Calculated properties

- SiH2Cl2 adsorbed on Si-terminated TaSi2(10-12) precovered with 6.5 I per nm², 1.53 nm² cell: rev-vdW-DF2 (remark: the surface itself rearranges; an adsorbed state may be short-lived; it may split as it lands; the search may have missed a lower arrangement of the layer) Cl-Si bond length within the adsorbate 2.06 Å, Si-H bond length within the adsorbate 1.48 Å